compound	symmetry	system	functional	formation energy E_f [eV]
PtSSe	P2_1/m	neutral Pt vacancy defect (Vac(Pt)), 24-atom cell, from the pure elements	PBE+D3(BJ)	2.78
FeB-type LaSi	Pnma	neutral La vacancy, 32-atom cell, Si-rich	SevenNet-l3i5 (machine-learned potential)	0.88
In3PAs2	Imm2	neutral In vacancy defect (Vac(In)) (next to 3 As and 1 P), 30-atom cell, from the pure elements	r2SCAN meta-GGA	4.23
BP	-	neutral P vacancy defect (Vac(P)) in a sheet, 32-atom cell, P-rich	DFT (PBE)	6.59
Ti8C5	R-3m	neutral C vacancy defect (Vac(C)) (site 3 of 3), 26-atom cell, C-rich	DFT (PBEsol)	2.07
ordered Ga0.5Al1.5O3	Cm	neutral O vacancy defect (Vac(O)) (site 1 of 6), 30-atom cell, from the pure elements	SevenNet-0 (machine-learned potential)	7.05
W2Mo2SSe7	Pm	neutral Se vacancy defect (Vac(Se)) (site 4 of 7), 24-atom cell, from the pure elements	rev-vdW-DF2	3.02
Li2Zn	Cm	neutral Li vacancy defect (Vac(Li)) (site 2 of 2), 27-atom cell, Zn-rich	PET-MAD-S 1.6 (machine-learned potential)	0.51